DFT results

With DFT-PBE, we obtain for Ba2RuVO6 [P4/mmm] an electronic DOS in a window of about ±0.2 eV centered on the Fermi energy of 0.348 states/eV per atom and a highest spin moment of any atom of 0.945 Bohr magnetons.
With DFT-PBE, we obtain for FeMnTe2 [P-3m1, #164] (+0.5% strain applied along the [0001] axis) (remark: doubtful) an electronic DOS in a window of about ±0.2 eV centered on the Fermi energy of 0.468 states/eV per atom and a spin polarization near E_F of 38.36 %.
With DFT-PBEsol, we obtain for RuIrO4 [Cmmm] (-0.75% biaxial strain in the (100) plane) an electronic DOS in a window of about ±0.2 eV centered on the Fermi energy of 0.463 states/eV per atom, an energy difference ΔE with respect to the unstrained lattice of 2.834 meV/atom and an average in-plane stress (tensile positive) of -5.516 GPa.
Calculations on Ni2CoPtB2 [Fmm2, #42] (in the FeCoNi2B2 lattice) with DFT-PBE yield an electronic DOS in a window of about ±0.2 eV centered on the Fermi energy of 0.581 states/eV per atom, a spin polarization near E_F of -1.39 % and a highest spin moment of any atom of 0.769 Bohr magnetons.
Calculations on ZrBaTe6 [Amm2, #38] with PBE+D3(BJ) yield an electronic DOS in a window of about ±0.2 eV centered on the Fermi energy of 0.391 states/eV per atom.
Calculations on Ni2PtCo [R-3m, #166] with DFT (r2SCAN) yield an electronic DOS in a window of about ±0.2 eV centered on the Fermi energy of 1.051 states/eV per atom, an average electron speed at the Fermi level of 3.518 10⁵ m/s, a spin polarization near E_F of -72.02 % and a highest spin moment of any atom of 1.975 Bohr magnetons.
With DFT-PBEsol, we obtain for NdMg4Ca [F-43m, #216] (remark: not the ground state) an electronic DOS in a window of about ±0.2 eV centered on the Fermi energy of 1.620 states/eV per atom, a spin polarization near E_F of 51.26 % and a highest spin moment of any atom of 3.293 Bohr magnetons.
Calculations on NbGe [Fm-3m, #225] with DFT-PBEsol yield an electronic DOS in a window of about ±0.2 eV centered on the Fermi energy of 0.731 states/eV per atom, an average electron speed at the Fermi level of 4.876 10⁵ m/s, a Hill shear modulus of 57.36 GPa, a VRH-averaged elastic modulus E of 153.3 GPa, a C11 of 375.4 GPa and a C12 of 46.39 GPa.
With DFT-PBEsol, we obtain for Si5Ge2Sn3 [Cm] (+3% biaxial strain in the (001) plane) (remark: doubtful: the k-mesh, or the interpolation on it, may be too coarse) an electronic DOS in a window of about ±0.2 eV centered on the Fermi energy of 0.082 states/eV per atom.
With DFT-PBE, we obtain for Sc2RuFeO6 [Pmm2] (remark: doubtful) an electronic DOS in a window of about ±0.2 eV centered on the Fermi energy of 0.357 states/eV per atom, a spin polarization near E_F of -63.40 % and a highest spin moment of any atom of 3.505 Bohr magnetons.
With DFT-PBE, we obtain for CoNiSi4 [P4/mmm] (+0.5% biaxial strain in the (001) plane) an electronic DOS in a window of about ±0.2 eV centered on the Fermi energy of 0.201 states/eV per atom, an energy difference ΔE with respect to the unstrained lattice of 0.302 meV/atom and an average in-plane stress (tensile positive) of 0.960 GPa.
Calculations on ordered W0.5Mo0.5Si2 [C2/m, #12] ((001)-plane biaxial strain: -4.5%) with DFT-PBEsol yield an electronic DOS in a window of about ±0.2 eV centered on the Fermi energy of 0.111 states/eV per atom, an energy difference ΔE with respect to the unstrained lattice of 99.58 meV/atom and an average in-plane stress (tensile positive) of -28.22 GPa.
With r²SCAN+rVV10, we obtain for Cu4Ag2GaSn [Amm2] (+1% biaxial strain in the (010) plane) an electronic DOS in a window of about ±0.2 eV centered on the Fermi energy of 0.257 states/eV per atom.
With DFT (r2SCAN), we obtain for Cd3CuO4 [C2/m] an electronic DOS in a window of about ±0.2 eV centered on the Fermi energy of 0.075 states/eV per atom, a spin polarization near E_F of -92.80 % and a highest spin moment of any atom of 0.649 Bohr magnetons.
Measurements on Mn3Ga (D0_22, I4/mmm) find an ordered moment of 3.29 μB (for Mn, 2b site, total magnitude, tilted 21 deg from c-axis, neutron diffraction). With WC, we obtain for cubic Mn3Ga [Fm-3m] (remark: not the ground state) an electronic DOS in a window of about ±0.2 eV centered on the Fermi energy of 1.355 states/eV per atom, an average electron speed at the Fermi level of 1.536 10⁵ m/s, a spin polarization near E_F of 27.25 % and a highest spin moment of any atom of 1.141 Bohr magnetons.
Calculations on Sn2AlKO6 [P4/mmm, #123] with DFT-PBEsol (remark: doubtful) yield an electronic DOS in a window of about ±0.2 eV centered on the Fermi energy of 0.046 states/eV per atom.
Calculations on hexagonal close-packed La ((0001)-plane biaxial strain: +0.8%) with TPSS yield an electronic DOS in a window of about ±0.2 eV centered on the Fermi energy of 1.971 states/eV per atom.
Calculations on a nanosheet of ReSSe with WC yield an electronic DOS in a window of about ±0.2 eV centered on the Fermi energy of 0.591 states/eV per atom and a mean in-plane stiffness (2D Young's modulus) of 113.8 N/m.
Calculations on Sn2Ge5C [P3m1, #156] with DFT-PBE yield an electronic DOS in a window of about ±0.2 eV centered on the Fermi energy of 0.248 states/eV per atom.
With DFT-PBE, we obtain for ordered PdGe0.5Si0.5 [Pmn2_1, #31] an electronic DOS in a window of about ±0.2 eV centered on the Fermi energy of 0.259 states/eV per atom.
With DFT-PBEsol, we obtain for GeGaSbS4 [I-4m2, #119] an electronic DOS in a window of about ±0.2 eV centered on the Fermi energy of 0.134 states/eV per atom.
Calculations on PtPdEuAs2 [P4/nmm, #129] with DFT-PBE (remark: doubtful) yield an electronic DOS in a window of about ±0.2 eV centered on the Fermi energy of 0.969 states/eV per atom and a spin polarization near E_F of 53.62 %.
As measured, unstrained Fe0.5Ni0.5 (alloy, Fm-3m) has an ordered moment of 2.54 μB (single crystal, for Fe, 300 K, disordered, neutron scattering). With DFT (LDA), we obtain for L10 NiFe [P4/mmm] (+0.5% uniaxial strain along [100]) an electronic DOS in a window of about ±0.2 eV centered on the Fermi energy of 0.734 states/eV per atom, an average electron speed at the Fermi level of 4.010 10⁵ m/s, a spin polarization near E_F of -6.54 %, a highest spin moment of any atom of 2.348 Bohr magnetons, an energy difference ΔE with respect to the unstrained lattice of 0.233 meV/atom and a uniaxial stress σ (positive in tension) of 1.651 GPa.
Calculations on PtCuSn2 [P-3m1] with DFT (LDA) yield an electronic DOS in a window of about ±0.2 eV centered on the Fermi energy of 0.368 states/eV per atom and an average electron speed at the Fermi level of 9.103 10⁵ m/s.
With DFT (LDA), we obtain for RbN2 [I4/mmm, #139] an electronic DOS in a window of about ±0.2 eV centered on the Fermi energy of 0.567 states/eV per atom and an average electron speed at the Fermi level of 3.798 10⁵ m/s.
With DFT-PBE, we obtain for Hf2Mo2C3 [R3m] (+1% biaxial strain in the (11-20) plane) an electronic DOS in a window of about ±0.2 eV centered on the Fermi energy of 0.581 states/eV per atom, an energy difference ΔE with respect to the unstrained lattice of 3.122 meV/atom and an average in-plane stress (tensile positive) of 3.935 GPa.
Calculations on AlB3N3P [P3m1] with r²SCAN+rVV10 yield an electronic DOS in a window of about ±0.2 eV centered on the Fermi energy of 0.093 states/eV per atom.
Calculations on TaZrSi4 [F222, #22] with DFT-PBE yield an electronic DOS in a window of about ±0.2 eV centered on the Fermi energy of 0.228 states/eV per atom.
Calculations on InBSb2 [P3m1] (-1.6% biaxial strain in the (11-20) plane) with DFT-PBEsol (remark: doubtful: the k-mesh, or the interpolation on it, may be too coarse) yield an electronic DOS in a window of about ±0.2 eV centered on the Fermi energy of 0.260 states/eV per atom.
Calculations on ordered Nb0.5Ta0.5N [P-6m2, #187] with WC yield an electronic DOS in a window of about ±0.2 eV centered on the Fermi energy of 0.081 states/eV per atom.
With DFT (LDA), we obtain for Be2BiBr [P3m1] an electronic DOS in a window of about ±0.2 eV centered on the Fermi energy of 0.164 states/eV per atom.
Calculations on Pt2Fe3Re3 [Amm2, #38] (-1.5% strain applied along the [001] axis) with DFT-PBEsol yield an electronic DOS in a window of about ±0.2 eV centered on the Fermi energy of 0.788 states/eV per atom, a spin polarization near E_F of 45.49 %, a highest spin moment of any atom of 1.766 Bohr magnetons, an energy difference ΔE with respect to the unstrained lattice of 3.796 meV/atom and a uniaxial stress σ (positive in tension) of -6.184 GPa.